Sr2Rh2GeSi [P4mm]
functional: HSE06
calculated bandgap energy: 0.0 eV

Ta2O5 (tantalum oxide) [Pmmn], -3% uniaxial deformation along [010]
functional: HSE06
calculated bandgap energy: 4.0 eV
experiment: unstrained Ta2O5 (phase not stated): band gap = 3.9 eV

V5Mo2 [I4/mmm], at 2.5 GPa
functional: PBEsol
calculated bandgap energy: 0.0 eV

V-Mn-Zn compound VMnZn [I4mm]
functional: HSE06
calculated bandgap energy: 0.0 eV